First-principles data

## Cd2SnSiP4 [I-4, no. 82]
PET-OMat-S (machine-learned potential) results
Voigt–Reuss–Hill shear modulus: 33.05 GPa
aggregate Young's modulus Y (VRH): 84.39 GPa
elastic stiffness constant C11: 93.69 GPa
elastic stiffness constant C12: 45.29 GPa
elastic stiffness constant C13: 50.08 GPa
elastic stiffness constant C33: 88.18 GPa